Relaxed structures from a DFT study of HBr adsorbed on Al-terminated Al3Ta(110) precovered with 7.2 Br per nm²

They can include metastable forms and reference structures, such as a clean host or a free molecule. Learned potentials proposed many of the starting structures, and made any amorphous part.

A slab (Al66Br11HTa18), relaxed in rev-vdW-DF2 with the first 48 atoms held:
96
Lattice="10.8783 0 0 -2.7196 12.8247 0 0 0 27.5" pbc="T T F"
Al 1.36 2.138 6
Al 4.079 2.138 6
Al 6.799 2.138 6
Al 9.518 2.138 6
Al -1.36 6.412 6
Al 1.36 6.412 6
Al 4.079 6.412 6
Al 6.799 6.412 6
Al -1.36 10.687 6
Al 1.36 10.687 6
Al 4.079 10.687 6
Al 6.799 10.687 6
Al 0 0 7.36
Ta 2.72 0 7.36
Al 5.439 0 7.36
Ta 8.159 0 7.36
Ta 0 4.275 7.36
Al 2.72 4.275 7.36
Ta 5.439 4.275 7.36
Al 8.159 4.275 7.36
Al 0 8.55 7.36
Ta 2.72 8.55 7.36
Al 5.439 8.55 7.36
Ta 8.159 8.55 7.36
Al 1.36 2.138 8.72
Al 4.079 2.138 8.72
Al 6.799 2.138 8.72
Al 9.518 2.138 8.72
Al -1.36 6.412 8.72
Al 1.36 6.412 8.72
Al 4.079 6.412 8.72
Al 6.799 6.412 8.72
Al -1.36 10.687 8.72
Al 1.36 10.687 8.72
Al 4.079 10.687 8.72
Al 6.799 10.687 8.72
Ta 0 0 10.079
Al 2.72 0 10.079
Ta 5.439 0 10.079
Al 8.159 0 10.079
Al 0 4.275 10.079
Ta 2.72 4.275 10.079
Al 5.439 4.275 10.079
Ta 8.159 4.275 10.079
Ta 0 8.55 10.079
Al 2.72 8.55 10.079
Ta 5.439 8.55 10.079
Al 8.159 8.55 10.079
Al 4.071 2.155 11.424
Al 6.814 2.16 11.434
Al 1.371 6.385 11.404
Al 4.079 6.4 11.43
Al 6.786 6.44 11.415
Al -1.353 10.698 11.407
Al 6.789 10.701 11.408
Al 1.349 2.142 11.455
Al 9.531 2.145 11.453
Al -1.359 6.425 11.455
Al 1.355 10.643 11.592
Al 4.077 10.652 11.577
Ta 0 4.269 12.748
Ta 5.441 4.303 12.716
Ta 2.724 8.424 12.701
Ta 8.148 8.592 12.728
Ta 2.724 0.038 12.758
Ta 8.156 0.037 12.759
Al 5.443 0.002 12.881
Al 2.719 4.293 12.938
Al 5.43 8.556 12.941
Al 0 0.041 12.967
Al 8.167 4.308 13.001
Al -0.007 8.539 12.967
Al 4.11 2.192 14.122
Al 6.782 2.204 14.142
Al 1.313 6.395 14.108
Al 6.835 6.427 14.11
Al -1.351 10.703 14.08
Al 6.795 10.702 14.076
Al 9.485 2.171 14.247
Al 9.509 6.419 14.241
Al 1.384 2.164 14.264
Al 4.094 6.404 14.269
Br 2.726 9.835 15.022
Al 1.02 11.901 15.027
Al 4.433 11.903 15.026
Br -0.044 1.384 16.203
Br 3.204 2.675 16.307
Br 7.635 2.893 16.302
Br 2.377 6.157 16.267
Br 5.805 6.822 16.266
Br -0.564 10.723 16.518
Br 6.032 10.745 16.519
Br -1.313 6.701 16.592
Br 2.745 12.706 16.723
H -0.35 4.934 18.019
Br 0.197 4.09 19.063

A slab (Al66Br11HTa18), relaxed in rev-vdW-DF2 with the first 48 atoms held:
96
Lattice="10.8783 0 0 -2.7196 12.8247 0 0 0 27.5" pbc="T T F"
Al 1.36 2.138 6
Al 4.079 2.138 6
Al 6.799 2.138 6
Al 9.518 2.138 6
Al -1.36 6.412 6
Al 1.36 6.412 6
Al 4.079 6.412 6
Al 6.799 6.412 6
Al -1.36 10.687 6
Al 1.36 10.687 6
Al 4.079 10.687 6
Al 6.799 10.687 6
Al 0 0 7.36
Ta 2.72 0 7.36
Al 5.439 0 7.36
Ta 8.159 0 7.36
Ta 0 4.275 7.36
Al 2.72 4.275 7.36
Ta 5.439 4.275 7.36
Al 8.159 4.275 7.36
Al 0 8.55 7.36
Ta 2.72 8.55 7.36
Al 5.439 8.55 7.36
Ta 8.159 8.55 7.36
Al 1.36 2.138 8.72
Al 4.079 2.138 8.72
Al 6.799 2.138 8.72
Al 9.518 2.138 8.72
Al -1.36 6.412 8.72
Al 1.36 6.412 8.72
Al 4.079 6.412 8.72
Al 6.799 6.412 8.72
Al -1.36 10.687 8.72
Al 1.36 10.687 8.72
Al 4.079 10.687 8.72
Al 6.799 10.687 8.72
Ta 0 0 10.079
Al 2.72 0 10.079
Ta 5.439 0 10.079
Al 8.159 0 10.079
Al 0 4.275 10.079
Ta 2.72 4.275 10.079
Al 5.439 4.275 10.079
Ta 8.159 4.275 10.079
Ta 0 8.55 10.079
Al 2.72 8.55 10.079
Ta 5.439 8.55 10.079
Al 8.159 8.55 10.079
Al 1.349 2.142 11.448
Al 9.531 2.144 11.444
Al 4.072 2.154 11.423
Al 6.815 2.16 11.438
Al 1.372 6.384 11.401
Al 4.079 6.399 11.43
Al 6.785 6.441 11.417
Al -1.353 10.699 11.407
Al 6.788 10.7 11.408
Al -1.361 6.425 11.458
Al 1.356 10.645 11.591
Al 4.076 10.653 11.577
Ta 0 4.27 12.744
Ta 5.442 4.303 12.715
Ta 2.723 8.423 12.702
Ta 8.148 8.595 12.728
Ta 2.723 0.04 12.757
Ta 8.156 0.036 12.763
Al 5.443 0.01 12.886
Al 2.718 4.286 12.935
Al 5.429 8.556 12.941
Al -0.001 0.043 12.965
Al 8.17 4.31 13.013
Al -0.008 8.543 12.967
Al 4.108 2.197 14.123
Al 1.314 6.393 14.099
Al 6.839 6.428 14.115
Al -1.358 10.708 14.078
Al 6.791 10.701 14.077
Al 1.384 2.159 14.248
Al 6.787 2.211 14.156
Al 9.486 2.167 14.219
Al 4.103 6.398 14.264
Al 9.51 6.436 14.253
Br 2.712 9.823 15.024
Al 1.017 11.901 15.03
Al 4.424 11.895 15.031
Br -0.064 1.5 16.229
Br 2.412 6.089 16.236
Br 3.251 2.635 16.33
Br 7.534 2.887 16.338
Br 5.821 6.841 16.269
Br 6.032 10.744 16.52
Br -0.62 10.772 16.508
Br -1.252 6.65 16.608
Br 2.739 12.665 16.738
H 0.539 7.99 18.067
Br 1.43 8.669 18.979

A slab (Al66Br11HTa18), relaxed in rev-vdW-DF2 with the first 48 atoms held:
96
Lattice="10.8783 0 0 -2.7196 12.8247 0 0 0 27.5" pbc="T T F"
Al 1.36 2.138 6
Al 4.079 2.138 6
Al 6.799 2.138 6
Al 9.518 2.138 6
Al -1.36 6.412 6
Al 1.36 6.412 6
Al 4.079 6.412 6
Al 6.799 6.412 6
Al -1.36 10.687 6
Al 1.36 10.687 6
Al 4.079 10.687 6
Al 6.799 10.687 6
Al 0 0 7.36
Ta 2.72 0 7.36
Al 5.439 0 7.36
Ta 8.159 0 7.36
Ta 0 4.275 7.36
Al 2.72 4.275 7.36
Ta 5.439 4.275 7.36
Al 8.159 4.275 7.36
Al 0 8.55 7.36
Ta 2.72 8.55 7.36
Al 5.439 8.55 7.36
Ta 8.159 8.55 7.36
Al 1.36 2.138 8.72
Al 4.079 2.138 8.72
Al 6.799 2.138 8.72
Al 9.518 2.138 8.72
Al -1.36 6.412 8.72
Al 1.36 6.412 8.72
Al 4.079 6.412 8.72
Al 6.799 6.412 8.72
Al -1.36 10.687 8.72
Al 1.36 10.687 8.72
Al 4.079 10.687 8.72
Al 6.799 10.687 8.72
Ta 0 0 10.079
Al 2.72 0 10.079
Ta 5.439 0 10.079
Al 8.159 0 10.079
Al 0 4.275 10.079
Ta 2.72 4.275 10.079
Al 5.439 4.275 10.079
Ta 8.159 4.275 10.079
Ta 0 8.55 10.079
Al 2.72 8.55 10.079
Ta 5.439 8.55 10.079
Al 8.159 8.55 10.079
Al 1.349 2.141 11.447
Al 9.53 2.145 11.448
Al 4.072 2.154 11.426
Al 6.814 2.16 11.434
Al 1.372 6.384 11.402
Al 4.079 6.399 11.428
Al 6.785 6.441 11.416
Al -1.353 10.699 11.409
Al 6.789 10.7 11.408
Al -1.361 6.425 11.457
Al 1.355 10.644 11.591
Al 4.078 10.653 11.576
Ta 0 4.269 12.743
Ta 5.442 4.306 12.716
Ta 2.724 8.422 12.701
Ta 8.147 8.593 12.728
Ta 2.724 0.039 12.762
Ta 8.158 0.039 12.761
Al 5.444 0.008 12.885
Al 2.717 4.288 12.937
Al 5.429 8.556 12.942
Al 0 0.043 12.967
Al 8.169 4.31 13.004
Al -0.007 8.541 12.966
Al 4.107 2.199 14.131
Al 6.784 2.207 14.144
Al 1.311 6.396 14.105
Al 6.828 6.431 14.117
Al -1.349 10.702 14.083
Al 6.798 10.704 14.076
Al 1.384 2.161 14.242
Al 9.486 2.17 14.236
Al 9.502 6.428 14.248
Al 4.097 6.395 14.259
Br 2.734 9.831 15.014
Al 1.025 11.898 15.032
Al 4.436 11.905 15.03
Br -0.028 1.481 16.228
Br 2.401 6.122 16.249
Br 3.276 2.659 16.339
Br 7.592 2.881 16.315
Br 5.833 6.832 16.301
Br -0.556 10.706 16.516
Br 6.064 10.77 16.519
Br -1.252 6.611 16.579
Br 2.754 12.681 16.729
H 4.149 8.418 17.95
Br 3.311 9.067 18.923

A slab (Al66Br11HTa18), relaxed in rev-vdW-DF2 with the first 48 atoms held:
96
Lattice="10.8783 0 0 -2.7196 12.8247 0 0 0 27.5" pbc="T T F"
Al 1.36 2.138 6
Al 4.079 2.138 6
Al 6.799 2.138 6
Al 9.518 2.138 6
Al -1.36 6.412 6
Al 1.36 6.412 6
Al 4.079 6.412 6
Al 6.799 6.412 6
Al -1.36 10.687 6
Al 1.36 10.687 6
Al 4.079 10.687 6
Al 6.799 10.687 6
Al 0 0 7.36
Ta 2.72 0 7.36
Al 5.439 0 7.36
Ta 8.159 0 7.36
Ta 0 4.275 7.36
Al 2.72 4.275 7.36
Ta 5.439 4.275 7.36
Al 8.159 4.275 7.36
Al 0 8.55 7.36
Ta 2.72 8.55 7.36
Al 5.439 8.55 7.36
Ta 8.159 8.55 7.36
Al 1.36 2.138 8.72
Al 4.079 2.138 8.72
Al 6.799 2.138 8.72
Al 9.518 2.138 8.72
Al -1.36 6.412 8.72
Al 1.36 6.412 8.72
Al 4.079 6.412 8.72
Al 6.799 6.412 8.72
Al -1.36 10.687 8.72
Al 1.36 10.687 8.72
Al 4.079 10.687 8.72
Al 6.799 10.687 8.72
Ta 0 0 10.079
Al 2.72 0 10.079
Ta 5.439 0 10.079
Al 8.159 0 10.079
Al 0 4.275 10.079
Ta 2.72 4.275 10.079
Al 5.439 4.275 10.079
Ta 8.159 4.275 10.079
Ta 0 8.55 10.079
Al 2.72 8.55 10.079
Ta 5.439 8.55 10.079
Al 8.159 8.55 10.079
Al 1.349 2.142 11.446
Al 9.531 2.145 11.445
Al 4.072 2.155 11.427
Al 6.815 2.16 11.435
Al 1.373 6.384 11.402
Al 4.079 6.4 11.432
Al 6.785 6.441 11.415
Al -1.354 10.698 11.408
Al 6.788 10.7 11.408
Al -1.361 6.424 11.456
Al 1.355 10.644 11.591
Al 4.077 10.654 11.576
Ta 0.001 4.269 12.743
Ta 5.442 4.305 12.716
Ta 2.723 8.424 12.7
Ta 8.147 8.591 12.726
Ta 2.723 0.039 12.762
Ta 8.158 0.038 12.762
Al 5.443 0.011 12.887
Al 2.719 4.291 12.941
Al 5.429 8.556 12.939
Al 0 0.043 12.968
Al 8.169 4.308 13.004
Al -0.008 8.541 12.966
Al 4.105 2.2 14.132
Al 6.785 2.208 14.146
Al 1.311 6.398 14.107
Al 6.833 6.427 14.114
Al -1.356 10.699 14.081
Al 6.798 10.699 14.076
Al 1.383 2.161 14.237
Al 9.488 2.168 14.229
Al 9.504 6.427 14.247
Al 4.094 6.404 14.274
Br 2.73 9.833 15.014
Al 1.017 11.883 15.023
Al 4.441 11.893 15.024
Br -0.031 1.499 16.23
Br 3.29 2.659 16.344
Br 7.567 2.874 16.325
Br 2.381 6.128 16.255
Br 5.801 6.848 16.262
Br -0.558 10.7 16.518
Br 6.042 10.747 16.523
Br -1.283 6.602 16.58
Br 2.751 12.676 16.746
H 2.822 10.512 18.363
Br 2.827 9.206 18.965
